According to HSE06 on r²SCAN+rVV10 geometries, Hf0.5Zr0.5O2 in the polar orthorhombic Pca2_1 phase ((101) film at +3% biaxial strain, one quasi-random Hf16Zr16O64 cell, uniform polarization reversal with the polar and spacer layers swapping roles) (remark: not checked against measurements; probably an upper bound; the band's highest image may be no saddle; may be too low, as this method's own top may lie elsewhere; another path to the same state is lower) has a transition-state energy for polarization switching, relative to the initial polar state of 19.4 meV per formula unit.

According to RPBE//r²SCAN+rVV10, the reaction 1/2 O2(g) → O(surface) on O-covered InP(110) at a coverage of 2.0 O atoms/nm², starting from the clean surface (1.47 nm² cell) (remark: r2SCAN+rVV10 missed its lab check on metals; a rebuilt layer, which a real surface needn't reach) has a coverage-averaged reaction energy, 0 → this coverage of -2.47 eV and an average reaction energy from 0.7 per nm² to this coverage of -2.92 eV.

At the HSE06 on r²SCAN geometries level, a Ga atom (neighbours O at 1.86, 1.91, 1.98 and 2.13 Å; H at 1.66 Å; nearest metal Zn at 3.15 Å; 1.66 Å from the defect) at an O vacancy holding two H (charge 0; as two H on metals; the missing O was bonded to 2 In, 1 Ga and 1 Zn; nearest metals In at 2.0 Å, In at 2.2 Å, Ga at 2.3 Å, Zn at 2.8 Å and Ga at 3.3 Å) in amorphous In-Ga-Zn-O (In:Ga:Zn = 3:1:2) (remark: such values missed their lab check; a learned potential made the glass; includes a lasting rearrangement of the glass) shows a ⁷¹Ga NMR quadrupolar coupling parameter C_Q of 13.5 MHz and an electric field gradient asymmetry parameter of 0.56.

At the r²SCAN with half a core hole level, a hydroxyl's O at interstitial H (charge +1) in amorphous In-Ga-Zn-O (In:Ga:Zn = 1:4:1) (remark: such values missed their lab check; a learned potential made the glass; some sites include a lasting rearrangement of the glass) shows a 1σ spread of the O K-edge absorption centroid over 32 sites of 0.30 eV, a site-averaged O K-edge XANES centroid for O coordinated by 2 Ga (7 sites, range 528–548 eV, broadening 1 eV, aligned to the experimental ZnO peak) of 540.37 eV, an E_centroid (O K-edge XAS, 528–548 eV, 1 eV broadening, calibrated to expt. ZnO peak, avg. of the 6 sites bonded to 1 Ga + 1 Zn) of 540.38 eV, an E_centroid (O K-edge XAS, 528–548 eV, 1 eV broadening, calibrated to expt. ZnO peak, avg. of the 6 sites bonded to 1 In + 1 Ga) of 540.19 eV, an E_centroid (O K-edge XAS, 528–548 eV, 1 eV broadening, calibrated to expt. ZnO peak, avg. of the 3 sites bonded to 1 In + 2 Ga) of 540.39 eV and an O K-edge XAS centroid (528–548 eV, 1 eV broadening, calibrated to the measured ZnO peak, averaged over the 4 O sites bonded to 1 In, 1 Ga and 1 Zn) of 540.27 eV.

According to TASK on r²SCAN geometries, AlAs (space group F-43m) doped with 6.8×10²⁰ cm⁻³ Si occupying 3.12% of the Al sublattice (periodic array of neutral dopants, at the undoped r2SCAN lattice, no spin-orbit coupling) (remark: not checked against measurements) has a Fermi energy above the conduction band edge for jellium doping of the pure host to the same electron density of 0.357 eV.

At the r²SCAN ΔSCF on r²SCAN+rVV10 geometries level, a C atom (in C9H17N2Zr; bonded to 3 H and N; 1.8 Å above the adsorbate-free surface's top heavy atom; one of 3 alike) of the adsorbed product of the step O-H* + ZrCp(NMe2)3 → O-Zr(C5H5)(NMe2)2* + HNMe2 on In2O3(111) (bixbyite, hydroxylated, bridging OH: 3.4 nm⁻²) (coverage 0.56 per nm²) (remark: its lab check passed, but had no case like this; the product may have lower forms) shows a C 1s core-level binding energy (CLBE, from the surface's pre-adsorption vacuum level, aligned to one measured peak) of 289.87 eV.

At the r2SCAN meta-GGA level, a freestanding (0001) thin film (t = 0.65 nm) of osmium (P6_3/mmc, no. 194) (3 atomic layers, with 7.7 Cl atoms/nm² adsorbed in an ordered layer on the top face) (remark: not checked against measurements; the adsorbed atoms are so close that they probably repel and overlap) shows a chlorine adsorption energy ΔE_ads per adatom (referenced to ½ Cl2, negative if favorable, without zero-point correction) of -1.55 eV.

According to r2SCAN meta-GGA, a silver-for-tantalum substitution (AgTa) in cubic tantalum carbide (remark: not checked against measurements) has a biaxial strain coefficient of the formation energy, (001) plane, tensile strain positive of -128 meV/% and a ∂E_form/∂ε for [100] uniaxial loading with free lateral relaxation, tensile strain positive of -54 meV/%.